DFT results

the OH-covered Si-terminated TiSi(210) surface (cell axes b < c < a) (lateral cell area: 0.97 nm²) was studied in rev-vdW-DF2 (remark: at best metastable in rev-vdW-DF2), where its work function at a coverage of 8.2 per nm² equals 4.06 eV, its mean Bader partial charge summed over each adsorbate, at 8.2 adsorbates per square nanometer equals -0.73 e, its work function at a coverage of 10.3 per nm² equals 3.77 eV and its mean Bader partial charge summed over each adsorbate, at 10.3 adsorbates per square nanometer equals -0.75 e.
polar orthorhombic (Pca21) HfO2 with La on 6.25% of the cation sites and F on 3.12% of the anion sites (stress-free, one quasi-random Hf30La2O62F2 cell) was studied in r2SCAN (remark: not checked against measurements), where its a lattice parameter equals 5.290 Å, its b-axis lattice constant equals 5.074 Å and its c-axis lattice constant equals 5.108 Å.
Within B2GP-PLYP-D3(BJ)//ωB97X-D3(BJ), the electron-attachment-induced fragmentation of vapor-phase POI into PI⁻ and neutral O (remark: not checked against measurements) is found to have a 0 K thermochemical limit for the reaction of 4.85 eV.
Within RPBE-D3//r²SCAN+rVV10, GaMe3 adsorbed on Si(100)-(2×1), with one H on each dimer atom (coverage 0.85 per nm², reacted: split into GaC2H6 (on Si) and CH3 (on Si), 1 Ga-C bond opened) (remark: not checked against measurements; other products may be lower) is found to have a reactive chemisorption energy, gas-phase reference (negative = exothermic) of -0.57 eV.
Within HSE06-D3//r²SCAN+rVV10, pyridine adsorbed on amorphous SiO2 with 4.1 OH per nm² (molecularly adsorbed at 0.69 per nm²) (remark: the same calculation in r2SCAN+rVV10 missed its lab check; one small patch, and a learned potential made the glass; the surface is metastable, as it has a lower form) is found to have an adsorption energy, negative when adsorption is favourable of -1.28 eV.
Within r²SCAN+rVV10, monoclinic HfO₂, space group P21/c, doped with aluminum (12.5% of cation sites) and containing 3.12% compensating oxygen vacancies (no applied stress, one SQS realization with cell contents Hf₂₈Al₄O₆₂) is found to have a CN_eff(Al) of 5.3, a d_mean(Al), bond length of 1.923 Å, a CN_eff(Hf) of 6.5, a d_mean(Hf), bond length of 2.113 Å, a CN_eff(O) of 3.3 and a d_mean(O), bond length of 2.086 Å.
the reaction cyclo[C(CO)CHCHCHCH]* → cyclo[CCHCHCHCH]* + CO* on Rh(211) was studied in harmonic transition-state theory on r²SCAN+rVV10//rev-vdW-DF2 (remark: the same calculation in rev-vdW-DF2 missed its lab check on barriers; the slab's lower magnetic state isn't used), where its log10 k_fwd (s⁻¹) at 200 °C equals 6.4, its log10 k_fwd (s⁻¹) at 300 °C equals 7.7, its log10 k_fwd (s⁻¹) at 400 °C equals 8.6, its log₁₀(k_−1/s⁻¹), reverse step, per site with θ = 1 for each reacting adsorbate, T = 300 °C equals -1.3 and its log10 of the reaction probability per gas-surface collision at 300 °C equals 0.0.
Within HSE06//r²SCAN+rVV10, the reaction O(surface) + Br2(g) → 2 Br(surface) + 1/2 O2(g) on initially bare MgO(100), after replacing 2.8 O per nm² by 2 Br each (1.41 nm² cell) (remark: not checked against measurements; a rebuilt layer, which a real surface needn't reach) is found to have a cumulative average reaction energy up to this coverage, starting from zero of 0.63 eV.
the reaction CoCp(CO)2* → Co(cyclo[CCHCHCHCH])(CO)2* + H* on Co/Si-terminated CoSi(100) was studied in rev-vdW-DF2 (remark: this method missed its lab check), where its activation energy (Ea) relative to the adsorbed reactant state equals 0.12 eV and its transition-state energy relative to the gas-phase reactant equals -2.10 eV.
Within ωB97M-V//ωB97X-D3(BJ), dissociative ionization of gas-phase BaI₂ by electron impact to give BaI⁺ + I + 2e⁻ (remark: not checked against measurements) is found to have a 0 K thermochemical limit for the reaction of 8.77 eV.
Pt_Co in fluorite-type CoSi₂ was studied in RPBE (remark: not checked against measurements), where its trace of the relaxation volume tensor equals 9.2 Å³, its slope of the defect formation energy versus biaxial strain in the (001) plane (tensile positive) equals -74 meV/% and its strain derivative of the defect formation energy under uniaxial tension along [100] equals -23 meV/%.
CaZrO₃ perovskite (coherent (110) layer, biaxial misfit strain um = -2%, Pnma phase, pseudo-cubic axes ordered a ≤ b) was studied in LDA (remark: the same calculation in PBEsol on the r2SCAN+rVV10 structure missed its lab check), where its aa component of the electronic dielectric tensor equals 4.74, its clamped-ion permittivity along the b axis equals 4.74 and its clamped-ion dielectric constant in the c direction equals 4.61.
A Ga atom (bonded to 4 O at 1.84 to 1.89 Å) in a-InGaZnO (In:Ga:Zn = 1:3:6) (melt-quench model no. 4, without defects) was studied in HSE06 on r²SCAN geometries (remark: such values missed their lab check; a learned potential made the glass), where its ⁷¹Ga quadrupolar coupling constant C_Q equals -8.2 MHz.
Within optB86b-vdW on r²SCAN geometries, Au_Ti in TiAlN₂ (I4₁/amd) (atomically ordered alloy) (remark: not checked against measurements) is found to have a solution energy of Au relative to bulk Au and bulk Ti of 8.19 eV.
Within HSE06, a regular Ge-Ge bond near the interface of nitrided GeO2 on Ge(001) (1.1 Å into the Ge from interface 2, total charge 0, reaction: among the atoms of Ge-Ge + HF, a step that breaks Ge-Ge and F-H and forms Ge-H, Ge-H and Ge-F) (remark: one path at one site in one model; not checked against measurements) is found to have a ΔEIS vs. neutral site + HF(g) of 0.19 eV and a ΔEFS vs. neutral site + HF(g) of 0.95 eV.
the gas-phase ion-pair formation e⁻ + SeH(NHMe) → Se(NHMe)⁺ + H⁻ + e⁻ was studied in PBE0-D3(BJ)//ωB97X-D3(BJ) (remark: not checked against measurements), where its 0 K thermochemical limit for the reaction equals 10.23 eV.
Bis(cyclopentadienyl)dihydridomolybdenum adsorbed on a full inhibitor layer of aniline (bound by aniline → C6H6N* + ½ H2; 4.5 per nm²), less one molecule per cell, on TiN(100) (clean surface) (1.78 nm² supercell, gas pressure 10 Pa) was studied in transition-state theory on optB88-vdW//r²SCAN+rVV10 (remark: not checked against measurements; with estimated vibrations), where its log10 θ_mol,eq (fractional, non-reactive) at 250 °C equals -7.1.
Within PBEsol on HSE06 geometries, an O vacancy with added N (charge +3; spin moment 2 μB; 2.2 Å into the amorphous Al2O3 from the interface; nearest its centre are N at 0.0 Å, O at 1.2 Å and Al at 2.0 Å) in a stack of a-Al₂O₃/a-InGaZnO₄ stack (remark: atoms' shifts narrowly missed their lab check; one small model of the interface; includes a wider rearrangement of the stack; atoms move off their sites) is found to have a defect-induced O 1s BE shift in the initial-state approximation (one atom, 1.2 Å from the defect center) of 4.13 eV, a defect-induced Al 2p BE shift in the initial-state approximation (one atom, 2.0 Å from the defect center) of 1.19 eV, a defect-induced In 3d BE shift in the initial-state approximation (one atom, 2.8 Å from the defect center) of 1.15 eV, an initial-state O 1s binding-energy shift caused by the defect (one atom 2.8 Å from the defect's centre, the 4th highest in value of 4 sorts there) of 0.29 eV, an initial-state ΔBE(O 1s) due to the defect (single atom, 3rd highest ΔBE of 4 site types 2.8 Å from defect center) of 0.40 eV and a defect-induced ΔEB(O 1s) (initial state, one atom 2.8 Å from the defect center, 2nd highest of 4 distinct values there) of 0.59 eV.
An O atom (bonded to 2 In and 1 Zn at 1.96 to 2.09 Å) in a-InGaZnO (In:Ga:Zn = 2:1:1) (melt-quench model no. 4, without defects) was studied in r²SCAN with semicore states (remark: such values missed their lab check; a learned potential made the glass), where its nuclear quadrupole coupling constant C_Q of ¹⁷O equals 5.17 MHz.
the gas-phase dissociation SiF3(hfac)⁺ (rearranged) → SiF3⁺ + hfac (hfac: hexafluoroacetylacetonato) was studied in ωB97M-V//ωB97X-D3(BJ) (remark: not checked against measurements), where its dissociation energy at 0 K equals 3.26 eV.
Co_Hf in m-HfO₂ (charge +2, spin 3/2, about C1 symmetry, nucleus: O with 3 Hf at 2.13 to 2.20 Å, 2.9 Å from the atom with the most spin) was studied in PBEsol on HSE06 geometries (remark: a lower, rearranged state exists; the ground state is unsure; another electronic state than HSE06's), where its ¹⁷O Fermi contact term equals -7.75 MHz, its ¹⁷O anisotropic HFCC A_aniso (A∥ = A_iso + 2A_aniso) equals -25.9 MHz, its electric quadrupole interaction constant eQV_zz/h of O-17 equals -6.71 MHz and its net spin within the atom's Voronoi cell equals 0.513 electrons.
interstitial N at the Si-terminated NiSi₂(111)/Ta-terminated WC-type TaN(0001) coincidence interface (1 solute per 0.88 nm², 7:12 surface unit cell match, twist angle 10.9°, TaN strain -1% and -1%) was studied in r2SCAN (remark: not checked against measurements; an idealized interface, with no sites tried inside the TaN; the host has moments that may be an artifact; the conductor would break within itself first), where its bulk-to-free-surface segregation energy of an interstitial solute, bulk NiSi₂ to TaN fracture surface (negative ⇒ segregation favoured) equals -4.35 eV.
Within HSE06 on r²SCAN geometries, a Ga atom (bonded to 5 O; 3.83 Å from the defect) at interstitial H (charge -1; as a hydroxyl; nearest metals In at 2.6 Å, Ga at 2.6 Å, In at 2.8 Å, In at 2.8 Å and In at 3.1 Å) in amorphous In-Ga mixed oxide with a molar In-to-Ga ratio of 3:1 (remark: such values missed their lab check; a learned potential made the glass; it may ionize in a larger cell; metals trap two of the electrons, and in HSE06 such forms are almost never as stable as charge +1; includes a lasting rearrangement of the glass) is found to have a ⁷¹Ga quadrupolar coupling constant C_Q of -14.2 MHz.
Within HSE06-D3//r²SCAN+rVV10, AlMe2Cl adsorbed on bare bixbyite In2O3(111) (molecularly adsorbed at 0.56 per nm²) (remark: not checked against measurements) is found to have an E(adsorbate/surface) − E(surface) − ½E([AlMe2Cl]2) of -2.49 eV.